Calculated properties

crystal	symmetry	case	method	remark	formation enthalpy [eV]
triclinic Ga3PdSr3	P-1, triclinic	neutral gallium monovacancy (next to 2 Ga), 28-atom simulation cell, with respect to the elemental phases	r²SCAN	-	1.14
orthorhombic Ag5Au2Pd	Pbam, orthorhombic	neutral palladium-on-gold antisite, 32-atom simulation cell, with respect to the elemental phases	r2SCAN+SOC	doubtful: it includes the strain energy of another functional's geometry	-0.02
trigonal Hf3S5Te	P31m, trigonal	neutral sulfur-on-tellurium antisite, 54-atom simulation cell, with respect to the elemental phases	optB86b-vdW	doubtful: it includes the strain energy of another functional's geometry	-1.42
orthorhombic Nb7TaN5	Amm2, orthorhombic	neutral niobium monovacancy (site 2 of 4), 26-atom simulation cell, with respect to the elemental phases	HSE06	doubtful: it includes the strain energy of another functional's geometry	2.32
TaMo3Se6Te2	P1	neutral Se vacancy (site 5 of 6), 24-atom cell, from the pure elements	r2SCAN+rVV10	-	2.84
monoclinic ordered InP0.625Sb0.375	Pm, monoclinic	neutral antimony-on-indium antisite (site 6 of 8), 32-atom simulation cell, with respect to the elemental phases	SevenNet-l3i5 (machine-learned potential)	-	1.12
tetragonal Ni5Ir4	I4/mmm, tetragonal	neutral iridium monovacancy, Ni-rich environment, 27 atoms per supercell	MS1	doubtful: it includes the strain energy of another functional's geometry	2.30
trigonal ordered Mg0.5Cd0.5Se	P3m1, trigonal	neutral cadmium monovacancy (site 1 of 3), 48-atom simulation cell, with respect to the elemental phases	r²SCAN	doubtful	3.96